First-principles data

| Crystal | Symmetry | Functional | Remark | Conduction-band effective mass [mₑ] |
|---|---|---|---|---|
| Al12P9Sb2As | Cm | r²SCAN | doubtful | 0.33 |